{"compound": "non-crystalline 80.9SiO2-12.4Al2O3-6.7ZrO2 (mol%)", "method": "r²SCAN with HSE06's shift", "remark": "a learned potential made the glass", "calculated Tauc gap [eV]": 6.10, "refractive index at 633 nm": 1.544}
{"compound": "non-crystalline As50Sn15Sb5Te30", "method": "r²SCAN+rVV10", "remark": "a learned potential made the glass", "density [g/cm³]": 5.567, "Young's modulus [GPa]": 26.8, "mean coordination": 2.93, "mean bond length [Å]": 2.713, "formation energy [eV/atom]": 0.0453}
{"compound": "non-crystalline As50Ge11Te39", "method": "r²SCAN with HSE06's shift", "remark": "a learned potential made the glass", "refractive index at 1550 nm": 4.196}
{"compound": "non-crystalline 70.3ZnO-21.6WO3-8.1Ga2O3 (mol%)", "method": "r²SCAN with HSE06's shift", "remark": "a learned potential made the glass", "refractive index at 633 nm": 1.939}
{"compound": "non-crystalline 84.5SiO2-7Al2O3-8.6SrO (mol%)", "method": "r²SCAN+rVV10", "remark": "a learned potential made the glass", "density [g/cm³]": 2.507, "Young's modulus [GPa]": 70.0, "mean coordination of the cations": 4.19, "mean bond length [Å]": 1.762, "formation energy [eV/atom]": -3.03}
{"compound": "non-crystalline Si20B15N30H35 (mass density 1.552 g cm⁻³)", "method": "r²SCAN with HSE06's shift", "remark": "a learned potential made the glass; this method failed a lab check: refractive index", "refractive index at 633 nm": 1.688}
{"compound": "non-crystalline 23.6Ta2O5-35.1TiO2-29.7ZrO2-11.5La2O3 (mol%)", "method": "r²SCAN with HSE06's shift", "remark": "a learned potential made the glass", "calculated Tauc gap [eV]": 4.46, "refractive index at 633 nm": 2.175}
{"compound": "non-crystalline Ge35S39Se26", "method": "r²SCAN+rVV10", "remark": "a learned potential made the glass", "density [g/cm³]": 3.390, "Young's modulus [GPa]": 18.7, "mean coordination": 2.67, "mean bond length [Å]": 2.296, "formation energy [eV/atom]": -0.249}
{"compound": "non-crystalline 63GeO2-37TiO2 (mol%)", "method": "r²SCAN", "remark": "a learned potential made the glass", "static dielectric constant": 8.76}
{"compound": "amorphous Sb40S37Se23", "method": "r²SCAN", "remark": "a learned potential made the glass", "static dielectric constant": 24.2}
{"compound": "non-crystalline 69.3SiO2-16.3Y2O3-14.4Al2O3 (mol%)", "method": "r²SCAN+rVV10", "remark": "a learned potential made the glass", "density [g/cm³]": 3.316, "Young's modulus [GPa]": 88.9, "mean coordination of the cations": 4.74, "mean bond length [Å]": 1.903, "formation energy [eV/atom]": -3.24}
{"compound": "non-crystalline Sb43Se57", "method": "r²SCAN", "remark": "a learned potential made the glass", "static dielectric constant": 29.3}